formula  functional  remark  activation energy from the adsorbed reactant [eV]
the reaction CCHCHCHC* → CHCHCHC* + C* on Al/Sc-terminated Al3Sc(111)  rev-vdW-DF2  this method missed its lab check  1.29
TiH(NH2)F(ads) → TiH(NH2)(ads) + F(ads) on TiN(100) with mixed N/Ti termination  RPBE//rev-vdW-DF2  -  1.53